{"compound": "hydroxylated α-Al2O3(0001) (15.3 bridging OH nm⁻²)", "system": "reaction O-H* + O-Al(OH)2* → (O)2Al(OH)* + H2O (condensation; following O-H* + AlMe3 → O-AlMe2* + CH4 and then O-AlMe2* + H2O → O-AlMe(OH)* + CH4 and then O-AlMe(OH)* + H2O → O-Al(OH)2* + CH4; the grafted Al is bonded to one O and one OH of the surface), lateral cell size 1.37 nm²", "method": "rev-vdW-DF2//r²SCAN+rVV10", "remark": "not checked against measurements; the path ends above the lowest product, and the step's own rise may be far lower", "overall ΔE‡ including the desorption step (greatest rise from any state to any that follows it) [eV]": 0.89}
{"compound": "O penetration into Ru(10-11)", "system": "most weakly bound atom of a 15.1 atoms/nm² O adlayer (10 per cell), the rest remaining adsorbed, from its most stable subsurface site within 2.15 Å of the surface to its most stable site at a depth of 2.15–4.3 Å", "method": "r²SCAN+rVV10 on rescaled rev-vdW-DF2 geometries", "remark": "not checked against measurements", "overall activation energy (no ZPE) [eV]": 2.43}
{"compound": "RuAl(110) bearing 4.0 F per nm² on the terrace", "system": "etch step *RuF3 + *F → RuF4(g) (the Ru is an adatom, and takes F from the terrace), A = 1.00 nm² per surface cell", "method": "rev-vdW-DF2//r²SCAN+rVV10", "remark": "not checked against measurements; its electronic state is in doubt; r2SCAN+rVV10's magnetism here may be an artefact; the open-shell product is less sure", "Ea,overall (largest rise from any state to a later one, incl. desorption) [eV]": 5.66}
{"compound": "hydrogen in-diffusion at the Al-terminated (001) surface of θ-CuAl2", "system": "1.4 H atoms/nm², from the lowest-energy site within 2.15 Å below the surface to the lowest-energy site at a depth of 2.15–5 Å", "method": "BEEF-vdW on rescaled rev-vdW-DF2 geometries", "remark": "not checked against measurements", "overall activation energy (no ZPE) [eV]": 0.25}
{"compound": "inward diffusion of Si at the Rh(111) surface", "system": "1.8 Si atoms/nm², from its most stable site on the surface to that 2.15 to 4.3 Å deep", "method": "BEEF-vdW on rescaled rev-vdW-DF2 geometries", "remark": "not checked against measurements; the saddle leads to a state with a displaced host atom", "overall activation energy (no ZPE) [eV]": 2.64}
{"compound": "diamond(111) with H on all top C atoms, one apiece", "system": "etch step (*C)3CH + OH(g) → (*C)3C• + H2O(g) (OH• taking H), A = 0.88 nm² per surface cell", "method": "RPBE//r²SCAN+rVV10", "remark": "r2SCAN+rVV10 missed its lab check on barriers; no saddle was found; semilocal DFT tends to lower or remove radicals' barriers", "Ea,overall (largest rise from any state to a later one, incl. desorption) [eV]": 0.06}
{"compound": "(101) α-cristobalite SiO2 bearing 4.9 NH2 groups per nm²", "system": "etch step (*O)SiF3 + HF(g) + NH3(g) → *OH + NH3(g) + SiF4(g) (HF breaking the last Si-O back bond, with NH3 as the proton's relay; once the site has reacted with 2 HF), 1.63 nm² slab model", "method": "HSE06-D3(BJ)//r²SCAN+rVV10", "remark": "r2SCAN+rVV10 missed its lab check on barriers; a better way to the gas may need less; the surface is metastable, as it has a lower form", "effective activation energy Ea,eff (largest rise from any state to any subsequent state, desorption included) [eV]": 1.76}
{"compound": "Ta(110) with a terrace F density of 0.8 per nm²", "system": "etch step *Ta + *F → TaF(g) (the Ta is an adatom, and takes F from the terrace), A = 1.23 nm² per surface cell", "method": "r²SCAN+rVV10", "remark": "not checked against measurements; a higher saddle may lie on the way; its electronic state is in doubt", "Ea,overall (largest rise from any state to a later one, incl. desorption) [eV]": 6.46}
{"compound": "N diffusing outward at the Mo(100) surface", "system": "adsorbate density 5.0 N nm⁻² (4/cell), subsurface-to-surface path of the weakest-bound atom between its lowest-energy sites, initial depth up to 2.15 Å, remaining adsorbates on the surface", "method": "r²SCAN+rVV10 on rescaled rev-vdW-DF2 geometries", "remark": "not checked against measurements", "overall activation energy (no ZPE) [eV]": 0.13}
{"compound": "CaF2(111)", "system": "ligand transfer F* + HBr → Br* + HF, which hands Br to a top Ca atom (originally bonded to 7 F), 1.52 nm² cell", "method": "RPBE//r²SCAN+rVV10", "remark": "r2SCAN+rVV10 missed its lab check on barriers; a barrierless path may exist; a higher saddle may lie on the way; a more strongly bound state lies off this path; the saddle covers only a later part of the step", "Ea,overall (largest rise from any state to a later one, incl. desorption) [eV]": 0.16}
{"compound": "HfF4(100)", "system": "ligand transfer F* + SiCl3(CH3) → Cl* + SiFCl2(CH3), which hands Cl to a top Hf atom (originally bonded to 6 F), 1.52 nm² cell", "method": "HSE06-D3(BJ)//r²SCAN+rVV10", "remark": "r2SCAN+rVV10 missed its lab check on barriers; a more strongly bound state lies off this path", "Ea,overall (largest rise from any state to a later one, incl. desorption) [eV]": 0.85}
{"compound": "(0001) surface of β-Si3N4 covered by 6.0 NH2 and 6.0 NH per nm²", "system": "reaction Hf-N-H* + TaCl5 → Hf-N-TaCl4* + HCl (next cycle's ligand exchange; following N-H* + HfCl4 → N-HfCl3* + HCl and then N-HfCl3* + NH3 → N-HfCl2(NH2)* + HCl and then N-HfCl2(NH2)* + NH3 → N-HfCl(NH2)2* + HCl and then N-HfCl(NH2)2* + NH3 → N-Hf(NH2)3* + HCl; the grafted Hf is bonded to one N and two NH2 of the surface), lateral cell area of 1.50 nm²", "method": "rev-vdW-DF2//r²SCAN+rVV10", "remark": "r2SCAN+rVV10 missed its lab check on barriers; a higher saddle may lie on the way; other bonds change too; the path ends above the lowest product, and the step's own rise may be far lower", "Ea,overall incl. desorption (largest energy increase from any state to a later one) [eV]": 1.62}
{"compound": "O out-diffusion at the Si/Ti-terminated C54-TiSi2(131) surface", "system": "axes a < b < c, the most weakly bound atom of an adsorbed layer of 5.4 O atoms/nm² (4 per cell), with the others left on the surface, from its most stable site up to 2.15 Å deep to that on the surface", "method": "rev-vdW-DF2", "remark": "not checked against measurements; metastable, as a structure with another adatom moved lies lower; a lower route may have been missed; the saddle leads to a state with another adatom moved", "overall activation energy (no ZPE) [eV]": 0.07, "change in the energy barrier on including zero-point energy [eV]": -0.02, "ν0(300 °C) [s⁻¹]": 6.9e+12}
{"compound": "outward diffusion of O at the Al-terminated NiAl(100) surface", "system": "1.5 O atoms/nm², from its most stable site 2.15 to 4.3 Å deep to that up to 2.15 Å deep", "method": "rev-vdW-DF2", "remark": "not checked against measurements", "overall activation energy (no ZPE) [eV]": 0.10, "change in the energy barrier on including zero-point energy [eV]": -0.02, "ν0(300 °C) [s⁻¹]": 7.9e+12}
{"compound": "clean (111) face of Y2O3 in the bixbyite structure", "system": "etch step *OH + *OH → *O + H2O(g) (H2O forming from OH and a neighbouring OH; once the site has reacted with 2 HBr), 1.94 nm² slab model", "method": "HSE06-D3(BJ)//r²SCAN+rVV10", "remark": "not checked against measurements; a better way to the gas may need less; the initial surface may have a lower form; the saddle may be that of another motion", "effective activation energy Ea,eff (largest rise from any state to any subsequent state, desorption included) [eV]": 3.45}
{"compound": "MgF2 surface with (110) orientation", "system": "ligand transfer F* + In(CH3)3 → CH3* + InF(CH3)2, which hands CH3 to a top Mg atom (originally bonded to 5 F), A = 1.58 nm² per surface cell", "method": "r²SCAN+rVV10", "remark": "this method missed its lab check on barriers; a higher saddle may lie on the way; no saddle was found; the ligand ends on another atom", "Ea,overall (largest rise from any state to a later one, incl. desorption) [eV]": 2.96}
{"compound": "inward hopping of H at the Si termination of ZrSi2(021)", "system": "axes c < a < b, 1.6 H atoms/nm², from the most stable surface site to the most stable site within 2.58 Å below the surface", "method": "r²SCAN+rVV10 on rescaled rev-vdW-DF2 geometries", "remark": "not checked against measurements", "overall activation energy (no ZPE) [eV]": 0.94}